First-principles data

| crystal | system | method | remark | electronic reaction energy [eV] | reaction free energy with each gas at 1 bar (200 °C) [eV] | reaction free energy with each gas at 1 bar (300 °C) [eV] | reaction free energy with each gas at 1 bar (400 °C) [eV] |
|---|---|---|---|---|---|---|---|
| MoBr<sub>4</sub> + 10/3 SiH<sub>3</sub>N(CH<sub>3</sub>)<sub>2</sub> → MoSi<sub>2</sub> + 4/3 SiHBr<sub>3</sub> + 10/3 CH<sub>3</sub>NCH<sub>2</sub> + 6 H<sub>2</sub>, with MoSi<sub>2</sub> solid and all other species gaseous | - | RPBE//rev-vdW-DF2 | this method missed its lab check, putting depositions too far uphill | 0.86 | -3.36 | -4.09 | -4.82 |
| reaction Ni(acac)2(g) + SiH3Cl(g) → NiSi(s) + 2 Hacac(g) + HCl(g) | Hacac: acetylacetone (enol), acac: acetylacetonate | rev-vdW-DF2 | this method missed its lab check, putting depositions too far uphill | -1.01 | -1.70 | -1.85 | -2.00 |
| the reaction WOCl4(g) + 4/3 NH3(g) → W(s) + 2/3 N2(g) + 1/2 O2(g) + 4 HCl(g) | - | RPBE//rev-vdW-DF2 | this method missed its lab check, putting depositions too far uphill | 4.65 | 2.44 | 2.06 | 1.68 |
| reaction 13/5 Ti5Si3(s) + SiH2Cl2(g) → 11/5 Ti5Si4(s) + TiCl2(s) + TiH2(s) | - | rev-vdW-DF2 | not checked against measurements | -3.36 | -2.16 | -1.93 | -1.69 |
| the reaction Mo((CH3)3CN)2Cl2(g) + SiH4(g) → Mo(s) + 2 CH3C(CH2)CH3(g) + SiCl2(g) + 3 H2(g) + N2(g) | - | r²SCAN+rVV10//rev-vdW-DF2 | this method missed its lab check, putting depositions too far uphill | 3.26 | -0.68 | -1.40 | -2.11 |
| the reaction 5 TiF4(g) + 112/9 SiCl4(g) + 16 H2(g) → Ti5Si3(s) + 80/9 SiCl2F2(g) + 5/9 SiF4(g) + 32 HCl(g) | - | RPBE//rev-vdW-DF2 | this method missed its lab check, putting depositions too far uphill | 21.28 | 15.02 | 13.68 | 12.34 |
| reaction Ni(tmeda)Cl2(g) + 1/2 CH3OH(g) → Ni(s) + tmeda(g) + 1/2 CO(g) + 2 HCl(g) | tmeda: tetramethylethylenediamine | r²SCAN+rVV10//rev-vdW-DF2 | this method missed its lab check, putting depositions too far uphill | 2.31 | 0.50 | 0.19 | -0.12 |
| reaction Ti(CH3CH(CH3)O)4(g) + 2 SiHCl3(g) → TiSi2(s) + 4 CH3C(CH3)O(g) + 6 HCl(g) | - | rev-vdW-DF2 | this method missed its lab check, putting depositions too far uphill | 9.99 | 4.20 | 3.15 | 2.10 |
| deposition of Pt(s) from Pt(CH<sub>3</sub>)<sub>2</sub>(CO)<sub>2</sub>(g) and 1/2 CH<sub>3</sub>OH(g), releasing 5/2 CO(g) and 2 CH<sub>4</sub>(g) | - | rev-vdW-DF2 | this method missed its lab check, putting depositions too far uphill | 0.01 | -1.95 | -2.32 | -2.67 |
| reaction 2 Co(acac)3(g) + 9 Al(CH3)3(g) → Co2Al9(s) + 9/2 CH3CHCH2(g) + 15/2 C2H4(g) + 12 CO(g) + 33/2 CH4(g) | acac: acetylacetonate | r²SCAN+rVV10//rev-vdW-DF2 | this method missed its lab check, putting depositions too far uphill | 12.62 | -7.12 | -10.92 | -14.65 |
| reaction Ni(iPr-amd)2(g) + AlI3(g) + 1/2 H2(g) → NiAl(s) + 2 CH3CH(CH3)NC(CH3)NC(CH3)CH3(g) + 3 HI(g) | iPr-amd: N,N'-diisopropylacetamidinate | rev-vdW-DF2 | this method missed its lab check, putting depositions too far uphill | 2.19 | -0.22 | -0.65 | -1.06 |
| the reaction Co(acac)2(g) + 2 SiH3N(CH3)2(g) → CoSi2(s) + 6/5 CH2CCCCH2(g) + 2 CH3NCH2(g) + 4 CO(g) + 43/5 H2(g) | acac: acetylacetonate | optB88-vdW//rev-vdW-DF2 | this method missed its lab check, putting depositions too far uphill | 11.87 | 1.58 | -0.18 | -1.95 |
| reaction HfCpCl3(g) + SiH3CH3(g) → HfSi(s) + 8/7 CpH(g) + 2/7 CH4(g) + 3 HCl(g) | - | rev-vdW-DF2 | this method missed its lab check, putting depositions too far uphill | 4.35 | 2.87 | 2.59 | 2.30 |
| reaction Ni(dmap)2(g) + 2/3 Si3H8(g) → NiSi2(s) + Hdmap(g) + CH3N(CH3)CH2C(CH3)O(g) + 8/3 H2(g) | Hdmap: 1-dimethylamino-2-propanol, dmap: 1-dimethylamino-2-propoxide | optB88-vdW//rev-vdW-DF2 | this method missed its lab check, putting depositions too far uphill | -0.98 | -3.21 | -3.63 | -4.06 |
| reaction Rh(EtCp)(CO)2(g) → Rh(s) + cyclo[C(CHCH3)CHCHCHCH](g) + 2 CO(g) + 1/2 H2(g) | - | RPBE//rev-vdW-DF2 | this method missed its lab check, putting depositions too far uphill | 2.40 | 0.40 | 0.04 | -0.32 |
| reaction Co(Me-amd)2(g) + 1/2 CH3OH(g) → Co(s) + 4 HCN(g) + 1/2 CO(g) + 4 CH4(g) | Me-amd: N,N'-dimethylacetamidinate | rev-vdW-DF2 | this method missed its lab check, putting depositions too far uphill | 2.99 | -2.39 | -3.38 | -4.35 |